Q: What does GFN1-xTB (tight binding) give for monoclinic ordered WSe1.5S0.5 (space group Cm, #8)?
A: The harmonic mean of the directional hole effective masses is 0.693 m_e.

Task: estimate the DFT-PBE result for Zr3TiO8 (space group I-42m) (+1.5% biaxial strain in the (001) plane, other dimensions held) (remark: doubtful).
Answer: harmonic mean of the directional hole effective masses 1.779 m_e

Task: estimate the DFT-PBE result for KCaCO3F (space group P-6m2) (-2% biaxial strain in the (0001) plane) (remark: doubtful).
Answer: harmonic mean of the directional hole effective masses 1.442 m_e

Task: estimate the GFN1-xTB (tight binding) result for trigonal ordered MoS0.5Se1.5 (space group P3m1, #156) (remark: doubtful: it relaxed to a cell whose proportions differ from the given one's by over 8%).
Answer: harmonic mean of the directional hole effective masses 1.249 m_e

Q: What does PBE+D3(BJ) give for CuPt-ordered InGaP2 (space group R3m)?
A: The harmonic mean of the directional hole effective masses is 0.156 m_e.

Task: estimate the PBE+D3 result for defect chalcopyrite CdGa2Se4 (space group I-4, #82) (+0.75% biaxial strain in the (110) plane).
Answer: harmonic mean of the directional hole effective masses 0.335 m_e

Q: What does DFT-PBEsol give for rhombohedral BaInAlO4 (space group R3m, #160)?
A: The harmonic mean of the directional hole effective masses is 3.247 m_e.

Q: What does PW91 give for trigonal Al3PAs2 (space group P3m1, #156)?
A: The harmonic mean of the directional hole effective masses is 0.275 m_e.

Task: estimate the AM05 result for orthorhombic Sr2ZrHfO6 (space group Amm2, #38) (at 6 GPa) (remark: doubtful).
Answer: harmonic mean of the directional hole effective masses 1.235 m_e

Q: What does DFT-PBE give for InAlO3 (space group R3c) (remark: doubtful)?
A: The harmonic mean of the directional hole effective masses is 2.808 m_e.

Task: estimate the PW91 result for tetragonal ScTaO4 (space group P-4m2, #115) (on the lattice of VTaO4).
Answer: harmonic mean of the directional hole effective masses 1.092 m_e

Q: What does DFT (LDA) give for tetragonal K5Sr2Sb3 (space group I4/mmm, #139)?
A: The harmonic mean of the directional hole effective masses is 0.513 m_e.